The reaction O-Zr(NMe2)3* + N2H4 → O-Zr(NMe2)2(NHNH2)* + HNMe2 (co-reactant's ligand exchange; following O-H* + Zr(NMe2)4 → O-Zr(NMe2)3* + HNMe2; the grafted Zr is bonded to one O and one OH of the surface) on hydroxylated α-cristobalite SiO2(101) (single silanols, 4.9 OH/nm²) (computational cell spanning 1.63 nm^2) was studied in RPBE//r2SCAN+rVV10 (remark: not checked against measurements; the starting surface has a lower form), where its E(pre-reaction complex) − E(surface) − E(gas-phase reactant) equals 0.01 eV and its final-state energy with the by-product desorbed, referenced to the isolated reactants (best site found) equals -0.44 eV.